r2SCAN gives an O atom (bonded to 1 Ga and 2 Zn; 1.72 Å from the defect) at interstitial H (charge -1; as a hydroxyl; nearest metals Ga at 2.6 Å, Zn at 2.6 Å, Ga at 2.7 Å, Zn at 2.7 Å and In at 3.0 Å) in a-InGaZnO4 obtained at a quenching rate of 270 K ps⁻¹ (remark: not checked against measurements; a learned potential made the glass; it may ionize in a larger cell; metals trap two of the electrons, and in HSE06 such forms are almost never as stable as charge +1; includes a lasting rearrangement of the glass; without the cell's charged background, about 0.2 eV higher per unit of positive charge; with the core hole its sign may differ) an initial-state oxygen 1s core-electron binding energy minus its mean value in the film without defects of 0.28 eV and an initial-state chemical shift of the O 1s XPS binding energy from the same atom's defect-free value of 0.95 eV.